Simulation summary

| formula | space group | theory | remark | mixing energy relative to Ni₄TiSi₃ and Pt₄TiSi₃ in the Cmm2 structure [meV atom⁻¹] |
|---|---|---|---|---|
| Ni₂Pt₂TiSi₃ | P2 | DFT-r2SCAN | doubtful: the cell and its end members may not have kept one structure | 29.24 |